DFT results

1. (0001)-oriented wurtzite AlN between shorted (111)-oriented nickel electrodes, 8-cation-layer monodomain film, abrupt interfaces, face-centered cubic nickel strained to match, polarization pointing from the first layer to the last: r²SCAN+rVV10 (remark: not checked against measurements) out-of-plane polar displacement of cations relative to anions in cation layer 7 0.59 Å, out-of-plane polar displacement of cations relative to anions in cation layer 8 0.63 Å
2. W in place of one Co atom in the top plane of the Co/Si-terminated CoSi2(110) surface: r²SCAN+rVV10 on rescaled rev-vdW-DF2 geometries (remark: the same calculation in rev-vdW-DF2 missed its lab check on pure metals) E_sub (W from W(s), Co to FM Co(s)) 1.86 eV
3. the reaction Al(N(CH3)2)2Cl* → Al(N(CH3)2)2* + Cl* on Al-terminated Al3Ta(110): harmonic transition-state theory on r²SCAN+rVV10//rev-vdW-DF2 (remark: the same calculation in rev-vdW-DF2 missed its lab check on barriers) base-10 logarithm of the forward reaction rate constant in s⁻¹ at 200 °C 5.8, base-10 logarithm of the forward reaction rate constant in s⁻¹ at 300 °C 7.1, base-10 logarithm of the forward reaction rate constant in s⁻¹ at 400 °C 8.0, 300 °C reverse rate constant per site at unit coverages, log10(k/s⁻¹) 12.4, log10 of the reaction probability per incident gas molecule at 300 °C 0.0
4. amorphous Si3N4 film surface with NH2 and NH site densities of 4.3 and 4.3 nm⁻², respectively, reaction N-H* + SiH(NMe2)3 → N-SiH(NMe2)2* + HNMe2 (SiH(NMe2)3 = tris(dimethylamino)silane), surface cell area 1.16 nm²: rev-vdW-DF2//r²SCAN+rVV10 (remark: r2SCAN+rVV10 missed its lab check on barriers; its edge-sharing tetrahedra may be unusually reactive; one patch of a glass that a learned potential made; the adsorbed and transition states count from slightly different forms of the surface; the slab has a lower form) activation energy from the adsorbed state 1.21 eV
5. monoclinic hafnium dioxide, vanadium substituting for hafnium, lowest-energy structure taken separately for each charge: DD-r²SCAN (remark: not checked against measurements) trap level Et − Ev (+1/0) 1.82 eV, ∂(ε(+1/0) − E_VBM)/∂P -6 meV/GPa, shift per unit pressure of the (+1/0) trap depth measured from the conduction band edge, EC − ET 14 meV/GPa
6. Y-doped, O-deficient tetragonal Hf0.5Zr0.5O2 (P42/nmc) with Y on 12.5% of cation sites and compensating vacancies on 3.12% of O sites, -2% biaxial strain relative to the polar phase's (001) plane, lowest-energy orientation for this phase, one Hf14Zr14Y4O62 SQS cell: DFT-PBEsol (remark: not checked against measurements; the tetragonal cell is distorted, and is tetragonal only on average) average ion-clamped dielectric constant ε∞ 5.22
7. (101)-oriented α-cristobalite SiO2 capped with 4.9 OCH3 per nm² of surface, reaction OMe* + BuSH → SBu* + MeOH (BuSH = butanethiol), surface cell area 1.63 nm²: r²SCAN+rVV10 (remark: not checked against measurements) adsorbed-product state energy with respect to the isolated reactants -0.04 eV, reaction energy between isolated reactants and isolated products 0.39 eV, desorption energy of the gaseous by-product 0.42 eV
8. bare C54 TiSi2(001) surface, reaction Ru(tmm)(CO)3 → Ru(CO)3* + tmm* (Ru(tmm)(CO)3 = tricarbonyl(trimethylenemethane)ruthenium) at a full inhibitor layer of pyridine (bound by pyridine → C5H4N* + H*; 3.8 per nm²), less one molecule per cell,, 1.57 nm² surface unit cell, gas-phase pressure of 10 Pa: transition-state theory on optB88-vdW//r²SCAN+rVV10 (remark: not checked against measurements; an upper limit; from a constrained structure, not a true saddle; the inhibitors move aside, over an unknown barrier; the slab has a lower form; the true top may be higher; with estimated vibrations) Arrhenius activation energy of the reaction from the adsorbed state at 250 °C 1.84 eV, log10[k(250 °C)/s⁻¹] for the adsorbed precursor state reacting -6.3, log10 of the reaction probability at 250 °C -17.0
9. bare Mo(110) surface, surface Mo atom (bonded to 10 Mo, and to 3 C of the adsorbate; 0.1 Å above the adsorbate-free surface's top heavy atom) beside reacted hexafluorobutadiene (split into C4F4 (on Mo) and 2 × F (on Mo)), surface coverage 0.89 nm⁻²: PBEsol ΔSCF on r²SCAN+rVV10 geometries (remark: its lab check passed, but had no case like this; other products may be lower) molybdenum 3d5/2 electron binding energy below the Fermi level after calibration against a single experimental peak 227.81 eV, XPS chemical shift of Mo 3d5/2 from the substrate component -0.08 eV
10. amorphous In-Zn-O with In:Zn = 1:1, In atom (neighbours O at 2.08, 2.09, 2.11, 2.13 and 2.16 Å; nearest metal Zn at 3.12 Å; 2.65 Å from the defect) at interstitial H (charge +1; as a hydroxyl; nearest metals Zn at 2.4 Å, In at 2.5 Å, Zn at 2.6 Å, In at 2.7 Å and Zn at 2.7 Å): HSE06 ΔSCF on r²SCAN geometries (remark: not checked against measurements; a learned potential made the glass; includes a lasting rearrangement of the glass; without the cell's charged background, about 0.2 eV higher per unit of positive charge) In 3d BE shift vs. mean In BE of the defect-free film 0.19 eV
11. the gas-phase ligand exchange MoCl4 + SiH2Cl2 → MoHCl3 + SiHCl3: r²SCAN-D4//ωB97X-D3(BJ) (remark: not checked against measurements) ΔHr(T = 298 K) 17.5 kJ mol⁻¹
12. Ge (Fd-3m) with C on 0.463% of the Ge sites (2.0×10²⁰ cm⁻³), periodic array of neutral dopants, at the undoped r2SCAN lattice, no spin-orbit coupling, conduction band edge taken at L: TASK on r²SCAN geometries (remark: not checked against measurements) VBM shift upon doping, with host-core alignment -0.007 eV, fraction of spectral weight preserved at the valence band edge 99 %, atom-projected weight of C at the valence band edge EV 0.4 %, ΔE_CBM (doped minus undoped, host cores aligned) -0.041 eV, Bloch character retained by the conduction band edge 95 %, C character of the CBM 1.0 %
13. α-Al2O3 (space group R-3c), interstitial C, net spin 0 μB at charge +4 and 1 μB at charge +3, in a metastable form at charge +3: DFT-HSE06 (remark: the same atoms are lower as another defect; an unsure charge correction) trap level Et − Ev (+4/+3) 5.89 eV, trap depth Ec − Et (+4/+3) 2.22 eV
14. F-covered InP(110) at a coverage of 4.1 F atoms/nm², starting from the clean surface, removal of one surface atom as PF3(g), 1.47 nm² supercell: RPBE//r²SCAN+rVV10 (remark: not checked against measurements; a rebuilt layer, which a real surface needn't reach; an upper bound) minimum removal energy over the sites sampled, any ligands coming from the surface -0.07 eV
15. low-density amorphous structure of InGaZnO4 at 5.24 grams per cubic centimetre, In atom (bonded to 5 O; 2.60 Å from the defect) at an O vacancy holding two H (charge 0; as two H on metals; the missing O was bonded to 2 Ga and 2 Zn; nearest metals Ga at 1.8 Å, Zn at 2.1 Å, Ga at 2.7 Å, Zn at 2.7 Å and Zn at 3.6 Å): HSE06 on r²SCAN geometries (remark: such values missed their lab check, which had only other elements; a learned potential made the glass; includes a lasting rearrangement of the glass; the sign means little, as η is near 1) nuclear quadrupole interaction constant C_Q(¹¹⁵In) 249 MHz
16. an extra W atom in amorphous Hf41Si11N48, relaxed from the largest voids, mean over sites: DFT-r2SCAN (remark: this method missed its lab check; a learned potential made the glass; single hops understate the barrier to diffusion) lowest barrier for a single hop 1.48 eV, formation energy of the saddle-point configuration of the lowest-barrier hop, with μ_W = E(bulk W) 3.48 eV
17. Hf-substituted anatase TiO2 (1 Hf on Ti sites per 16 formula units), fully relaxed: DFT (LDA) (remark: the same calculation in r2SCAN+rVV10 missed its lab check; these methods wrongly put other TiO2 phases below rutile) total-energy difference (this phase minus rutile) -33.6 meV per formula unit
18. gaseous Ir(hfac)(CO)2⁺, doublet, cation of: dicarbonyl(hexafluoroacetylacetonato)iridium: ωB97X-D3(BJ) Hirshfeld partial charge on iridium 0.49 e, Hirshfeld charge on the hexafluoroacetylacetonato ligand 0.04 e, Hirshfeld fragment charge of each CO ligand 0.23 e, Ir Hirshfeld spin population 0.98, Hirshfeld spin population on the hexafluoroacetylacetonato ligand 0.02, Hirshfeld spin per CO 0.00
19. the gas-phase dissociative electron attachment e⁻ + NbCl5(NH3) → NbCl5⁻ + NH3: PBE0-D3(BJ)//ωB97X-D3(BJ) (remark: not checked against measurements) 0 K thermochemical limit for the reaction -2.09 eV
20. gaseous SnBr4: PBE0-D3(BJ) dipole moment 0.01 D, E_HOMO -8.89 eV, calculated frontier orbital energy gap 5.48 eV, zero-point energy (ZPE) 8.6 kJ mol⁻¹, standard molar entropy at 298 K 400 J/(mol K), harmonic wavenumber of the strongest infrared band 281 cm-1
21. reaction NiCp(NO)(g) + 2 SiH3CH3(g) → NiSi2(s) + CpH(g) + 3/2 H2(g) + NO(g) + 2 CH4(g): optB88-vdW//rev-vdW-DF2 (remark: this method missed its lab check, putting depositions too far uphill) electronic energy change of the reaction, ΔE -0.66 eV, reaction free energy ΔG(T = 200 °C, pi = 1 bar for each gas) -1.95 eV, reaction free energy ΔG(T = 300 °C, pi = 1 bar for each gas) -2.22 eV, reaction free energy ΔG(T = 400 °C, pi = 1 bar for each gas) -2.50 eV
22. third intermediate in the aqueous cleavage of the Y-O bond of YCl2(H2O)-OY(OH)2(H2O) (a cluster model of Y2O3) by H2O2 (keeping its O-O bond), 3 further explicit waters, etchant at 1 mol/L, a path on which the metal first binds the new group; at this point: with the bond whole and a new group other than water on the metal: ωB97M-V/SMD//B3LYP-D4 Wiberg bond index of the Y–O bond to the leaving group 0.22, partial charge on the central Y from IAO population analysis 1.20 e, IAO partial charge of the leaving oxygen atom -0.66 e
23. gas-phase reaction RuCl3 → RuCl2 + Cl: a collision-limit estimate on CCSD(T)//PBE0-D3(BJ) with Lindemann falloff (remark: not checked against measurements; the program warned about an electronic state; spin-orbit coupling is treated only roughly) log10 of the upper limit to the rate constant in s⁻¹ at 300 °C in 100 Pa of N2 -6.5
24. cubic palladium (space group #225), chlorine diffusing interstitially, Cl2 atmosphere at 1 bar, treated as a dilute solid solution with no compound precipitation: r²SCAN+rVV10 + harmonic transition-state theory on rescaled r²SCAN geometries and vibrations (remark: not checked against measurements; run without spin, though r2SCAN would give the crystal moments) base-10 logarithm of the permeability in atoms per meter per second at 100 °C -29.2, base-10 logarithm of the permeability in atoms per meter per second at 400 °C -8.3, base-10 logarithm of the permeability in atoms per meter per second at 800 °C 1.4